DFT results

Ga2SeS [P63mc, No. 186] / LDA (remark: doubtful: it includes the strain energy of another functional's geometry) / energy of formation: -0.6 eV per atom
YNi2In [Pmma, No. 51] / MS-PBEl (remark: doubtful: it includes the strain energy of another functional's geometry) / energy of formation: -0.5 eV per atom
LuScSe4 [P4mm, No. 99], 3 + 3 superlattice / PBEsol / energy of formation: -1.4 eV per atom
Sc2Zr3Ti3P4 [Pmm2, No. 25], 1 + 1 superlattice / LAK (remark: doubtful: it includes the strain energy of another functional's geometry) / energy of formation: -1.0 eV per atom
Sc4Ir2CoNi [R-3m], 1 + 1 superlattice / PBEsol / energy of formation: -0.7 eV per atom
ZrScCu2Si2 [Pmn21, No. 31], 2 + 2 superlattice / PET-OMat-S (machine-learned potential) / energy of formation: -0.7 eV per atom
CdZr3 [I4/mmm] / HSE06 (remark: doubtful: it includes the strain energy of another functional's geometry) / energy of formation: 0.0 eV per atom
TaMoVCrC2 [Pm, No. 6], 2 + 2 superlattice / OFR2 (remark: doubtful: it includes the strain energy of another functional's geometry) / energy of formation: -0.3 eV per atom
ceria (CeO2) / RPA@r2SCAN / energy of formation: -3.7 eV per atom [observed: formation enthalpy -1083 kJ/mol (298.15 K)]
Co2PdNi3 [P3m1] / LDA (remark: doubtful: it includes the strain energy of another functional's geometry) / energy of formation: 0.1 eV per atom
VSiO2 [R-3m, No. 166] / PBEsol / energy of formation: -1.8 eV per atom
anti-NiAs-type NbN / r2SCAN-L (remark: doubtful: it includes the strain energy of another functional's geometry) / energy of formation: -1.3 eV per atom [observed: NbN (phase not stated): formation enthalpy -236.4 kJ/mol, or -1.225 eV/atom (298.15 K)]
CuHg2GaSe4 [I-42m, No. 121] / SevenNet-0 (machine-learned potential) / energy of formation: -0.3 eV per atom
Ca2PtRhSi2 [P21/m, No. 11], 2 + 2 superlattice / optB88-vdW (remark: doubtful: it includes the strain energy of another functional's geometry) / energy of formation: -0.8 eV per atom
TiS [P63/mmc] / r2SCAN / energy of formation: -1.6 eV per atom [observed: formation enthalpy -65 kcal/mol, or -1.41 eV/atom (298 K)]
SrLaAu4Sn4 [P4mm, No. 99], 1 + 1 superlattice / vdW-DF2 (remark: doubtful: it includes the strain energy of another functional's geometry) / energy of formation: -0.3 eV per atom
SrNi2GaSi [P4/nmm, No. 129] / PBEsol / energy of formation: -0.5 eV per atom
ZrTaV2Ge2 [P4mm, No. 99] / AM05 (remark: doubtful: it includes the strain energy of another functional's geometry) / energy of formation: -0.6 eV per atom
SrY2Se2S2 [P2, No. 3], 2 + 2 superlattice / vdW-DF3-opt2 (remark: doubtful: it includes the strain energy of another functional's geometry) / energy of formation: -2.1 eV per atom
CaFe2Ni3 [P6/mmm] / r2SCAN / energy of formation: -0.1 eV per atom
KNaCu2Te2 [P-3m1, No. 164] / r2SCAN / energy of formation: -0.7 eV per atom
Rh6FeIr [P-6m2], 1 + 1 superlattice / MACE-MPA-0 (machine-learned potential) / energy of formation: 0.0 eV per atom
Ca2Ir3Pb [R-3m, No. 166] / MACE-MPA-0 (machine-learned potential) / energy of formation: -0.3 eV per atom
Cs2Au2TeSe [Amm2, No. 38], 1 + 1 superlattice / r2SCAN / energy of formation: -0.9 eV per atom
NbPt3 [I4/mmm, No. 139] / MACE-MPA-0 (machine-learned potential) / energy of formation: -0.7 eV per atom
Mg2RuAg [P4/mmm] / PBEsol / energy of formation: 0.0 eV per atom
FeCo2Pt2Pd3 [I4mm, No. 107], 1 + 1 superlattice / r2SCAN (remark: doubtful: it includes the strain energy of another functional's geometry) / energy of formation: -0.1 eV per atom
CaLaTeSe [P4/mmm, No. 123], 3 + 3 superlattice / HSE06 / energy of formation: -1.9 eV per atom
Ta5Nb5Mn2 [Pmmm], 1 + 1 superlattice / r2SCAN / energy of formation: 0.1 eV per atom
In4SeS [R3m, No. 160], 1 + 1 superlattice / LAK (remark: doubtful: it includes the strain energy of another functional's geometry) / energy of formation: -0.4 eV per atom
Ca2Pt2Zn [Immm, No. 71] / PET-OMAD-S (machine-learned potential) / energy of formation: -0.8 eV per atom
HfVNi2Ge2 [Pmm2, No. 25], 1 + 1 superlattice / PBEsol / energy of formation: -0.5 eV per atom